rVV10 predicts that PbGeSe2 (P4mm) has an enthalpy of formation of -0.22 eV per atom. MACE-MPA-0 (machine-learned potential) gives LiAg3Br4 (C2/m) an enthalpy of formation of -0.75 eV per atom. SevenNet-0 (machine-learned potential) predicts that Ru5Ir (P-6m2) has an enthalpy of formation of 0.03 eV per atom. DFT (r2SCAN) gives ScAlN2 (R-3m) an enthalpy of formation of -1.76 eV per atom.